First-principles data

Crystal & Symmetry & Functional & Net moment [μB per atom] \\
\hline
Cs2Rb2PdTe2Cl2 & Cmcm & r2SCAN+rVV10 & 0.00 \\
Ti$_{6}$C$_{5}$ & C2/m & r²SCAN & 0.00 \\